AgFeO(SeO3) (P2_1/c) by r2SCAN+U+rVV10 -> D_calc 5.84 g/cc, formation energy ΔEcp relative to the most competing phases 73 meV per atom
Ge2C (C2/m) by r2SCAN -> D_calc 4.63 g/cc, formation energy ΔEcp relative to the most competing phases 49 meV per atom, cohesive energy of the solid 5.07 eV atom⁻¹
Cu5GaO3S (Pca2_1) by r2SCAN+rVV10 -> D_calc 5.70 g/cc, formation energy ΔEcp relative to the most competing phases 121 meV per atom, cohesive energy of the solid 4.27 eV atom⁻¹, D(EF) 0.04 per eV per atom
ScCo2Pt (Pmmn) by r2SCAN -> D_calc 10.06 g/cc, formation energy ΔEcp relative to the most competing phases 232 meV per atom, cohesive energy of the solid 5.22 eV atom⁻¹, D(EF) 0.62 per eV per atom
CaBe(CO3)2 (C222_1) by r2SCAN -> D_calc 2.13 g/cc, formation energy ΔEcp relative to the most competing phases 28 meV per atom, cohesive energy of the solid 6.01 eV atom⁻¹
Sc4C3 (I-43d) by r2SCAN -> D_calc 3.84 g/cc, formation energy ΔEcp relative to the most competing phases -46 meV per atom, cohesive energy of the solid 6.21 eV atom⁻¹
BaNdCuO2(BO3) (P4bm) by r2SCAN -> D_calc 6.33 g/cc, formation energy ΔEcp relative to the most competing phases -25 meV per atom
Bi2SiS5 (P-1) by r2SCAN+rVV10 -> D_calc 4.85 g/cc, formation energy ΔEcp relative to the most competing phases 34 meV per atom, cohesive energy of the solid 3.69 eV atom⁻¹
TaRh3Ge3 (Pnma) by r2SCAN -> D_calc 10.79 g/cc, formation energy ΔEcp relative to the most competing phases 202 meV per atom, cohesive energy of the solid 5.51 eV atom⁻¹, D(EF) 0.65 per eV per atom
Sc3Fe2CoGe3 (Pnma) by r2SCAN -> D_calc 5.98 g/cc, cohesive energy of the solid 4.79 eV atom⁻¹, D(EF) 0.517 per eV per atom
Cd3CoFeCr7S16 (P6_3mc) by r2SCAN -> D_calc 4.16 g/cc, formation energy ΔEcp relative to the most competing phases 30 meV per atom, cohesive energy of the solid 3.93 eV atom⁻¹
GaAl2BN4 (P21) by r2SCAN -> D_calc 3.94 g/cc, formation energy ΔEcp relative to the most competing phases 86 meV per atom, cohesive energy of the solid 5.66 eV atom⁻¹
Hf3NbC4 (R-3m) by r2SCAN -> D_calc 11.56 g/cc, formation energy ΔEcp relative to the most competing phases 5 meV per atom, cohesive energy of the solid 7.98 eV atom⁻¹, D(EF) 0.23 per eV per atom
GaGeSb (Pmma) by r2SCAN+rVV10 -> D_calc 5.46 g/cc, formation energy ΔEcp relative to the most competing phases 103 meV per atom, cohesive energy of the solid 3.33 eV atom⁻¹, D(EF) 0.12 per eV per atom
Na3BO3 (Cmcm) by r2SCAN -> D_calc 2.59 g/cc, formation energy ΔEcp relative to the most competing phases 41 meV per atom, cohesive energy of the solid 4.66 eV atom⁻¹
Sn5Ge4 (P-3) by r2SCAN -> D_calc 5.52 g/cc, formation energy ΔEcp relative to the most competing phases 33 meV per atom, cohesive energy of the solid 3.50 eV atom⁻¹, D(EF) 0.01 per eV per atom